Simulation summary

AlNi (Pm-3m, #221), sheared along [001] on (110) with all other stress components relaxed to a constant 2 GPa hydrostatic tension, stress and strain in excess of their hydrostatic values by RPBE (remark: not checked against measurements; in r2SCAN an instability sets in before the peak) → ideal shear strength (first peak of the true stress) 13.9 GPa, engineering shear strain at the peak stress 24.5 %
InAs (F-43m, #216), sheared along [1-10] on (111), cell otherwise free to relax by r2SCAN (remark: this method missed its lab check) → ideal shear strength (first peak of the true stress) 4.40 GPa, ratio of the ideal strength to the shear modulus 0.194
AlCo (Pm-3m, #221), sheared along [11-1] on (123), cell otherwise free to relax by PBEsol (remark: the same calculation in r2SCAN missed its lab check) → ideal shear strength (first peak of the true stress) 17.2 GPa
IrSi (Pnma, #62), MnP structure with b < a < c, sheared on the (001) plane in the [010] direction, remaining stresses relaxed to zero by RPBE (remark: the same calculation in r2SCAN missed its lab check) → ideal shear strength (first peak of the true stress) 12.6 GPa
CdSe (P6_3mc, #186), wurtzite, (0001)[1-100] shear, all other stress components relaxed by RPBE (remark: the same calculation in r2SCAN missed its lab check) → ideal shear strength (first peak of the true stress) 2.62 GPa
InSb (F-43m, #216), sheared along [1-10] on (111), cell otherwise free to relax by RPBE (remark: the same calculation in r2SCAN missed its lab check) → ideal shear strength (first peak of the true stress) 2.86 GPa
Al3Nb (I4/mmm, #139), D0₂₂-type, [1-11] shear on (110), only the resolved shear stress nonzero by r2SCAN (remark: this method missed its lab check) → ideal shear strength (first peak of the true stress) 16.6 GPa, ratio of the ideal strength to the shear modulus 0.159
TaSi2 (P6_222, #180), C40, [-12-10](0001) shear, all other σij = 0 by PBEsol (remark: the same calculation in r2SCAN missed its lab check) → ideal shear strength (first peak of the true stress) 20.9 GPa